| Compound | Case | Theory | Remark | Binding energy of the defect to the domain wall, positive for attraction [eV] | Magnitude of the defect energy difference between the two domains [eV] |
|---|---|---|---|---|---|
| Fe dopant on the Ga sublattice at the (21-30)-plane 180° domain wall in wurtzite GaN | stepped IDB* (a kink each 2½ cells), propagating through movement of those kinks, net defect charge 0, one defect in each 87 Å² of wall | r2SCAN on r2SCAN+rVV10 geometries | not checked against measurements | 0.079 | 0.000 |